First-principles data

Co2Rh [I4/mcm, no. 140] by PBE (remark: doubtful: it includes the strain energy of another functional's geometry) -> heat of formation 0.4 eV per atom
Sn4S7Se [R3m] by LDA (remark: doubtful: it includes the strain energy of another functional's geometry) -> heat of formation -0.5 eV per atom
W2SSe2Te [P3m1], P3m1 order with 17% unlike pairs by r2SCAN+D3(BJ) -> heat of formation -0.5 eV per atom
WMoN2 [P3m1], P3m1 order with 6% unlike pairs by LDA -> heat of formation -0.9 eV per atom
InVTe2Se2 [P-6m2, no. 187] by PBE+D3(BJ) -> heat of formation -0.2 eV per atom
In5Ga3Te8 [C2, no. 5] by PBEsol -> heat of formation -0.2 eV per atom
Pb2SSe [Imma] by PET-MAD-S 1.6 (machine-learned potential) -> heat of formation -0.7 eV per atom
MgIn3 [P4/mmm, no. 123], Cmmm starting structure by MS2 (remark: doubtful: it includes the strain energy of another functional's geometry) -> heat of formation 0.0 eV per atom
BaSrNb2O6 [P4/mmm, no. 123] by PBEsol -> heat of formation -2.9 eV per atom
Sc3InBN5 [R3m, no. 160] by SevenNet-0 (machine-learned potential) -> heat of formation -0.8 eV per atom
In2GaSb3 [P3m1, no. 156] by SCAN (remark: doubtful: it includes the strain energy of another functional's geometry) -> heat of formation -0.2 eV per atom
2H β-GaSe by RPBE+D3 -> heat of formation -0.6 eV per atom [experiment: GaSe (phase not stated): formation enthalpy -38.5 kcal/mol, or -0.835 eV/atom (298 K)]
Sc3AlGaN5 [Cm, no. 8] by PBE (remark: doubtful: it includes the strain energy of another functional's geometry) -> heat of formation -1.5 eV per atom
RuNiCuAl [P4mm, no. 99] by PBEsol -> heat of formation -0.1 eV per atom
Sn2PtTe6 [P-3m1, no. 164] by LDA (remark: doubtful: it includes the strain energy of another functional's geometry) -> heat of formation -0.2 eV per atom
Rb2Fe2O3F2 [C2/m, no. 12] by PBE+U -> heat of formation -2.2 eV per atom